Within r2SCAN+rVV10, monoclinic HfO2 (P21/c) alloyed with Ca and Nb at 6.25% and 12.5% of the metal sites, respectively (0 GPa, Hf26Nb4Ca2O64 quasirandom supercell, single configuration) is found to have an effective coordination number of O of 3.3 and a mean bond length of O of 2.116 Å.
Within GGA-PBEsol, a single Ru adatom on bare Si(100), with buckled dimers (p(2×2)) (including any reaction with the surface) (remark: the same calculation in r2SCAN+rVV10 missed its lab check; an atom lies within the surface; it reacts with the surface, and a lower structure may well be missing) is found to have a binding energy against the free atom (positive if bound) of 8.82 eV.
Within ωB97X-D3(BJ), gaseous MgCp(tBu)⁺ (doublet, cation of: (tert-butyl)(cyclopentadienyl)magnesium) is found to have a shortest Mg-C distance (center to ligand) of 2.230 Å, a longest Mg-C distance (center to ligand) of 2.245 Å and a C-Mg-Cp angle of 176 degrees.
Within HSE06 on r2SCAN+rVV10 geometries, wurtzite AlN co-doped with Mg (16.7% of cation sites) and Ti (16.7% of cation sites) ((0001) layer biaxially strained by -3%, one Al32Mg8Ti8N48 quasirandom cell, no configurational averaging) (remark: this method missed its lab check) is found to have a calculated band gap (counting any defect levels) of 2.60 eV.
Within r2SCAN with HSE06 band edges, Re at the Hf position in HfSiO4 (space group #141) (remark: spin-orbit coupling matters here, and is left out; less sure for a partly filled d or f shell; the host's gap may be too narrow) is found to have a transition level above valence band (+3/+2) of 0.99 eV, a transition level below conduction band (+3/+2) of 6.26 eV, a transition level above valence band (+2/+1) of 2.09 eV, a transition level below conduction band (+2/+1) of 5.15 eV, a transition level above valence band (+1/0) of 3.14 eV and a transition level below conduction band (+1/0) of 4.10 eV.
Within rev-vdW-DF2, the decomposition of adsorbed SiBr3Cl to adsorbed SiBr3 and adsorbed Cl on silicon-terminated HfSi(210) (indexed with b < c < a) (remark: this method missed its lab check; the path may rise further; only an estimate, as no saddle converged; further bonds break past the saddle) is found to have an activation barrier from the adsorbed reactant of 0.00 eV and an energy of the transition state relative to the gas-phase reactant of -0.88 eV.
rhombohedral InGaZnO4 (R3m) with Sc substituting for 11.1% of the In (1.4×10²¹ dopants per cm³) (crystal with separate Ga and Zn layers, neutral dopants in a periodic supercell, undoped r2SCAN lattice parameters, without SOC) was studied in HSE06 on r2SCAN geometries (remark: not checked against measurements), where its number of free carriers per dopant in the host's bands equals 0.00, its calculated band gap of the undoped host equals 2.995 eV and its calculated gap between the doped cell's filled and empty bands (at the sampled k-points) equals 3.118 eV.
Within GGA-PBEsol, an isolated Si adatom on Ta(100) (remark: the same calculation in r2SCAN+rVV10 missed its lab check on barriers) is found to have a hopping diffusion barrier in the easiest direction of 2.349 eV and a barrier for exchange with a surface atom of 2.416 eV.
Al on Si's site next to C on Si's site in beta-Si3N4 (space group P63/m) (net spin 0 μB at charge -1 and 1 μB at charge -2) was studied in HISS (remark: the pair isn't bound at some charges; such barriers missed their lab check, and real ones can be far lower), where its classical capture barrier from the configuration-coordinate curves (electron capture at charge -1) equals 0.19 eV.
Within HSE06, Be at the Ga position paired with F at the N position in wurtzite GaN (space group #186) (ground-state structure at each charge state q) (remark: not checked against measurements) is found to have a transition level above valence band (+1/-1) of 3.08 eV, a pressure coefficient of the transition level's height above the valence band (+1/-1) of -2 meV/GPa and a pressure coefficient of the transition level's depth below the conduction band (+1/-1) of 41 meV/GPa.
The band of the Si-O stretch of OH bonded to Mo and Si (2 modes per cell) at the reacting site after the step O-H* + MoO2Cl2 → O-MoO2Cl* + HCl on 4H-SiC(0001), with one OH on each top Si atom (1.0 nm² cell) was studied in r2SCAN+rVV10 (remark: an idealized termination; the product may have lower forms), where its harmonic wavenumber (intensity-weighted mean) equals 794 cm-1.
Within rev-vdW-DF2, SiH2I adsorbed on Ni/Si-terminated NiSi(111) precovered with 1.9 acac per nm² (1.54 nm² cell, acac: acetylacetonate) (remark: this method missed its lab check on clean surfaces) is found to have a formation energy (against SiH4(g), HI(g) and H2(g)) of -1.62 eV.
Within B2GP-PLYP-D3(BJ)//ωB97X-D3(BJ), the gas-phase dissociation MnCp(CO)(PH3) → MnCp(CO) + PH3 (remark: not checked against measurements; a ground state's spin is unsure; spin-contaminated) is found to have a bond dissociation energy at 0 K of 0.82 eV.
Nb at the Hf position paired with Si at the Hf position in monoclinic HfO2 (charge -2, spin 1/2, about C1 symmetry, nucleus: O with 3 Hf at 2.07 to 2.15 Å, 6.22 Å from the atom with the most spin) was studied in DD-PBE0 on HSE06 geometries (remark: may be spin-contaminated), where its isotropic ¹⁷O hyperfine coupling a equals 27.3 MHz, its axial ¹⁷O hyperfine coupling b (A∥ = a + 2b) equals 3.93 MHz, its quadrupole coupling eQVzz/h of ¹⁷O equals 0.93 MHz and its net spin on the atom (in its Voronoi cell) equals -0.041 electrons.
Within HSE06 ΔSCF on r2SCAN+rVV10 geometries, a surface Ti atom (bonded to H and 5 O; 1.0 Å below the adsorbate-free surface's top heavy atom) beside the adsorbed product of the step H2 → H* + H* (H2 dissociates at a bond to H) on pristine rutile TiO2(110) (adsorbed at a surface density of 0.87 × 10¹⁴ per cm²) (remark: its calibration, in a metal, may not carry over; the product may have lower forms; less sure, as electrons probably drifted into a level that the hole pulls down; less sure for a transition metal in a compound) is found to have a core-level Ti 2p3/2 binding energy (from the vacuum level of the adsorbate-free surface, calibrated to one measured line) of 463.62 eV.
Within r²SCAN, W diffusion along the Σ3 (112)[1-10] symmetric tilt grain boundary in bcc Mo (remark: this method missed its lab check) is found to have a segregation energy from its most stable site in bulk Mo (negative if bound) of 0.01 eV.